| crystal | symmetry | method | result |
|---|---|---|---|
| HgAgCuI4 | I-4 | HSE06 | volumetric mass density 5.631 g/cc; mean nearest-neighbor separation 2.701 Å; unit-cell edge length a 6.415 Å; unit cell dimension c 12.60 Å; mean Ag–neighbor distance (4 nearest neighbors) 2.862 Å; mean Cu–neighbor distance (4 nearest neighbors) 2.642 Å |
| SnCu2GeAs4 | I-4 | r²SCAN | volumetric mass density 5.704 g/cc; mean nearest-neighbor separation 2.400 Å; unit-cell edge length a 5.660 Å; unit cell dimension c 11.24 Å; mean Ge–neighbor distance (4 nearest neighbors) 2.456 Å; mean Sn–neighbor distance (4 nearest neighbors) 2.634 Å |
| LiKF2 | C2/m | HSE06 | volumetric mass density 2.376 g/cc; mean nearest-neighbor separation 2.043 Å; unit-cell edge length a 6.004 Å; b-axis lattice constant 11.87 Å; unit cell dimension c 5.122 Å; β (conventional cell) 105.1 ° |
| In2AlGa3N6 | P1 | r²SCAN | volumetric mass density 6.109 g/cc; mean nearest-neighbor separation 1.953 Å; unit-cell edge length a 5.644 Å; b-axis lattice constant 5.672 Å; unit cell dimension c 5.691 Å; average nearest-neighbor distance at the 4-coordinate N site 2.013 Å |
| Mo2ZrC | Cmmm | r²SCAN | volumetric mass density 8.184 g/cc; mean nearest-neighbor separation 2.165 Å; unit-cell edge length a 4.651 Å; b-axis lattice constant 8.383 Å; unit cell dimension c 3.072 Å; average nearest-neighbor distance at the 2-coordinate Mo site 2.111 Å |
| GaPdRuHf | I-4m2 | r²SCAN | volumetric mass density 12.14 g/cc; mean nearest-neighbor separation 2.740 Å; unit-cell edge length a 4.227 Å; unit cell dimension c 6.979 Å; average nearest-neighbor distance at the 12-coordinate Hf site 2.823 Å |
| RuFrF6 | R-3 | HSE06 | volumetric mass density 4.450 g/cc; mean nearest-neighbor separation 2.032 Å; unit-cell edge length a 8.216 Å; unit cell dimension c 8.389 Å; average nearest-neighbor distance at the 6-coordinate Ru site 1.856 Å |
| MgBaO2 | Cmcm | r²SCAN | volumetric mass density 5.109 g/cc; mean nearest-neighbor separation 2.174 Å; unit-cell edge length a 3.484 Å; b-axis lattice constant 12.07 Å; unit cell dimension c 5.985 Å; average nearest-neighbor distance at the 2-coordinate O site 1.987 Å |